Compound & Symmetry & System & Method & Electron affinity [eV] \\
\hline
SiGe & Pmna & (100) surface, 4.0 Å film, hydrogen-capped & HSE06@PBE & 2.73 \\
CdI2-type hafnium disulfide & - & two-dimensional crystal, 2-layer slab & LDA & 5.53 \\
ordered Sn$_{0.25}$Si$_{0.25}$Ge$_{0.5}$ (110) & I-42d & H-passivated thin film, t = 8.4 Å & r2SCAN & 3.27 \\
arsenic telluride (As$_{2}$Te$_{3}$) & - & two-dimensional crystal & r2SCAN & 3.58 \\